Simulation summary

We ran PBE on Y₂TaNbO₈ (P2, #3) (ε_[010] = +1.5%, uniaxial) and found that its electron effective mass is 3.44 m0.
When a freestanding sheet of WTe₂ is calculated with SCAN, the electron effective mass is 0.28 m0.